First-principles data

crystal & space group & system & theory & result \\
\hline
Sc$_{6}$S$_{5}$ & C2/m, monoclinic & - & PET-OMAD-S (machine-learned potential) & shear modulus (VRH average) 58.14 GPa; Young's modulus (Voigt–Reuss–Hill average) 146.8 GPa; polycrystalline Poisson's ratio ν (Hill average) 0.263; longitudinal sound speed in the polycrystalline material 7.068 km s⁻¹; speed of sound (shear waves, polycrystal) 4.009 km s⁻¹; elastic-constant Debye temperature T$_{D}$ 506.9 K \\
LaRh$_{4}$Sn$_{6}$(001) surface & I-42m, tetragonal & d$_{slab}$ = 14.4 Å & DFT (PBEsol) & N(E) within ~0.2 eV of E$_{F}$ 0.545 states/eV per atom \\
Zr$_{2}$Sn$_{3}$S$_{5}$Se$_{5}$ & P3m1, trigonal & neutral point defect V$_\text{Se}$ (site 1 of 5), supercell size: 45 atoms, reference: pure elements & rVV10 & E$_{form}$ 0.96 eV \\
TiMo3Se2Te6 & P3m1 & neutral Se vacancy (next to 3 Ti), 36-atom cell & rev-vdW-DF2 & N(E) within ~0.4 eV of E$_{F}$ 0.199 states/eV per atom \\